Within DD-PBE0 on HSE06 geometries, Se on O's site in monoclinic HfO2 (space group P21/c) (charge -1, spin 1/2, on the O site with 3 Hf at a mean 2.08 Å, about C1 symmetry, nucleus: Hf with 7 O at 2.05 to 2.27 Å, 3.09 Å from the atom with the most spin) (remark: hardly checked against measurements for such a metal; the orbital term is left out, and may be large; the isotropic part lacks core polarization) is found to have an A_iso(¹⁷⁷Hf) of -20.9 MHz and an axial part (A∥ − A_iso)/2 of the ¹⁷⁷Hf hyperfine tensor of 6.12 MHz.

Within rev-vdW-DF2, the band of the Hf-O stretch of OH bonded to Hf (mixed with the bend of OH bonded to Hf; the lower in wavenumber of 2 such; one mode per cell) at the reacting site before the step O-Hf(C5H5)(OH)2* + H2O → O-Hf(OH)3* + CpH (earlier: HfCp(NMe2)3 binds at O-H and loses NMe2 as HNMe2, then H2O replaces the grafted group's NMe2 with OH, releasing HNMe2 (twice)) on α-cristobalite SiO2(101) with 4.9 single silanols per nm² (1.6 nm² cell) (remark: not checked against measurements; less sure, as it couples to atoms that were held) is found to have an I_IR per cell (E ⊥ surface) of 1.0 km/mol.